RbC₈ (#70) by r2SCAN+D3 → energy of formation -0.04 eV/atom; vs observed: formation enthalpy -11.6 kcal/mol, or -0.0559 eV/atom (298 K)